{"compound": "C8 Hf1 Si7", "space_group": "Pm, no. 6", "system": "point defect Si_C⁰ (site 2 of 8), 32-atom cell, from the pure elements", "method": "r²SCAN", "E_f [eV]": 4.3}
{"compound": "LiF (lithium fluoride)", "system": "point defect Li_i⁰, 54-atom cell, Li-rich", "method": "GGA-PBE", "E_f [eV]": 4.8}
{"compound": "ordered Ge0.9Si0.1", "space_group": "Cm, no. 8", "system": "point defect Vac_Ge⁰ (site 7 of 9), 30-atom cell, Si-rich", "method": "GGA-PBE", "remark": "doubtful: it includes the strain energy of another functional's geometry", "E_f [eV]": 1.1}
{"compound": "Hg1 Pb1 S1 Te1", "space_group": "R3m, no. 160", "system": "point defect Pb_Hg⁰, 32-atom cell, from the pure elements", "method": "r²SCAN", "E_f [eV]": -0.1}
{"compound": "Cd6 S3 Se2 Te1", "space_group": "Cm, no. 8", "system": "point defect Vac_Cd⁰ (site 6 of 6), 36-atom cell, from the pure elements", "method": "PBEsol+D3(BJ)", "remark": "doubtful: it includes the strain energy of another functional's geometry", "E_f [eV]": 3.6}
{"compound": "O9 Pb3 Ti2 Zr1", "space_group": "Cm, no. 8", "system": "point defect Vac_Ti⁰ (6-fold site), 30-atom cell, from the pure elements", "method": "PET-OMAD-S (machine-learned potential)", "E_f [eV]": 12.2}
{"compound": "ReO3-type tungstia", "system": "point defect W_i⁰, 32-atom cell, O-rich", "method": "GGA-PBE", "remark": "doubtful", "E_f [eV]": 12.7}
{"compound": "ordered MoS1.25Te0.75", "space_group": "P3m1, no. 156", "system": "point defect Vac_S⁰ (site 4 of 5), 36-atom cell, from the pure elements", "method": "DFT-LDA", "remark": "doubtful: it includes the strain energy of another functional's geometry", "E_f [eV]": 3.7}
{"compound": "Co4 Ni1 Si10", "space_group": "P-1, no. 2", "system": "point defect Ni_Co⁰ (site 2 of 2), 30-atom cell, from the pure elements", "method": "GGA-PBE", "E_f [eV]": 0.1}
{"compound": "VMoCo2Si2", "space_group": "P-4m2", "system": "neutral Co-on-V antisite, 24-atom cell, from the pure elements", "method": "SevenNet-l3i5 (machine-learned potential)", "E_f [eV]": 1.2}
{"compound": "Al1 In1 S3", "space_group": "P63/mmc, no. 194", "system": "point defect In_i⁰, 30-atom cell, from the pure elements", "method": "PET-OMat-S (machine-learned potential)", "E_f [eV]": 1.7}
{"compound": "C1 In1", "space_group": "Fm-3m, no. 225", "system": "point defect Vac_C⁰, 32-atom cell, In-rich", "method": "GGA-PBEsol", "E_f [eV]": -0.6}
{"compound": "C1 Hf1 N1 Zr1", "space_group": "R3m, no. 160", "system": "point defect N_i⁰, 28-atom cell, from the pure elements", "method": "GGA-PBE", "E_f [eV]": 2.5}
{"compound": "Mo2 Nb1 S8 W1", "space_group": "P1, no. 1", "system": "point defect Vac_S⁰ (site 6 of 8), 24-atom cell, from the pure elements", "method": "PBE+D3(BJ)", "remark": "doubtful: it relaxed to a cell whose proportions differ from the given one's by over 8%", "E_f [eV]": 3.1}
{"compound": "Ge2 Mo1 Si4 W2", "space_group": "Fmm2, no. 42", "system": "point defect Ge_Si⁰ (next to 4 Ge, 1 Mo, 1 Si and 4 W), 27-atom cell, from the pure elements", "method": "GGA-PBEsol", "E_f [eV]": 0.6}
{"compound": "rutile MgF2", "space_group": "P42/mnm", "system": "neutral Mg vacancy, 24-atom cell, Mg-rich", "method": "PBEsol+D3(BJ)", "remark": "doubtful: it includes the strain energy of another functional's geometry", "E_f [eV]": 13.2}